Crystal  System  Functional  Maximum bond angle θ(Cl-W-O) [°]
gaseous WCl5(thf)⁻  triplet, anion of: pentachloro(tetrahydrofuran)tungsten  ωB97X-D3(BJ)  180